| Formula | System | Functional | Remark | Result |
|---|---|---|---|---|
| OH-terminated α-cristobalite SiO$_2$(101) with 4.9 single Si-OH groups per nm² | band of the symmetric N-C stretch of CH3 bonded to N (mixed with the rock of CH3 bonded to N; one mode per cell) at the reacting site after the step O-Hf(C5H5)(NMe2)2* → O-HfH(C5H5)(NMe2)* + MeN=CH2 (earlier: HfCp(NMe2)3 binds at O-H and loses NMe2 as HNMe2), cell area 1.6 nm² | DFT (PBEsol) | not checked against measurements; the product may have lower forms | infrared band strength per cell for out-of-plane polarisation 15 km/mol |
| surface-hydroxylated α-Al$_2$O$_3$(0001) with bridge-bonded OH at an areal density of 15.3 nm⁻² | band of the bend of OH bonded to two Al (the highest in wavenumber of 4 such; one mode per cell) at the reacting site after the step O-H* + O-HfCl3* → (O)2HfCl2* + HCl (earlier: HfCl4 binds at O-H and loses Cl as HCl), cell area 1.4 nm² | DFT (PBEsol) | not checked against measurements; the product may have lower forms; rough, from few k-points | absolute IR intensity A per cell (E ∥ surface, both directions summed) 0.7 km/mol |
| GaN(0001) surface with 75% of the surface Ga sites terminated by NH$_2$ and 25% by NH$_3$ | band of the N-H stretch of hydrogen-bonded NH3 bonded to Ga (mixed with the N-H stretch of hydrogen-bonded NH2 bonded to Ga; the highest in wavenumber of 3 such; 3 modes per cell), cell area 1.0 nm² | DFT (PBEsol) | not checked against measurements; the slab has an unscreened polarization field; rough, from few k-points | absolute IR intensity A per cell (E ∥ surface, both directions summed) 2200 km/mol |
| otherwise H-covered Si(110) | band of the bend of SiH bonded to three Si (4 modes per cell) at the reacting site after the step SiH3Cl(g) → SiH3* + Cl* (at two bonded surface atoms (bare Si and bare Si)), 1.3 nm² cell | r2SCAN+rVV10 | not checked against measurements; this method's intensities are noisy on Si and Ge, and weak ones by twofold or more; the product may have lower forms | infrared band strength per cell for out-of-plane polarisation 2.0 km/mol |